Calculations on Ge2SnSSe2 (space group C2) (C2 order with 50% unlike pairs) with GGA-PBEsol (remark: doubtful: it relaxed to a cell whose proportions differ from the given one's by over 8%) yield a heat of formation of -0.30 eV atom⁻¹. Calculations on CsRbAgBi (space group #38) with r²SCAN yield a heat of formation of -0.41 eV atom⁻¹. Calculations on Y2In2SeS5 (space group #8) with optPBE-vdW (remark: doubtful: it includes the strain energy of another functional's geometry) yield a heat of formation of -1.40 eV atom⁻¹. Calculations on LiSc4Ru2 (space group R-3m) with r²SCAN yield a heat of formation of -0.36 eV atom⁻¹. With GGA-PBEsol, we obtain for CePd2Zn3 (space group #191) a heat of formation of -0.53 eV atom⁻¹. With vdW-DF3-opt2, we obtain for AgHg2GaS4 (space group #121) (remark: doubtful: it includes the strain energy of another functional's geometry) a heat of formation of -0.38 eV atom⁻¹. With HSE, we obtain for TiNiAl6 (space group #12) (ordering with C2/m symmetry, 83% of pairs unlike) (remark: doubtful: it includes the strain energy of another functional's geometry) a heat of formation of -0.30 eV atom⁻¹. With GGA-PBEsol, we obtain for RuBi2 (space group Fm-3m) a heat of formation of 0.21 eV atom⁻¹.